Simulation summary

- adsorbed oxygen on a single-layer Tc skin on Pd(111) (slab strained by +2%): PET-MAD (a learned potential) ΔE_ads(O, θ = 1/4 ML) -5.02 eV, O adsorption energy (θ = 1/4 → 1/2 ML) -4.37 eV, incremental adsorption energy of O from 1/2 to 1 ML coverage -3.52 eV, perpendicular O vibrational frequency at 1/4 ML 412 1/cm
- adsorbed oxygen on a single-layer Tc skin on Ru(0001) (slab strained by +2%): r2SCAN (VASP, free layers: 2, k points: 12, layers: 4) ΔE_ads(O, θ = 1/4 ML) -3.96 eV, O adsorption energy (θ = 1/4 → 1/2 ML) -3.59 eV, incremental adsorption energy of O from 1/2 to 1 ML coverage -3.16 eV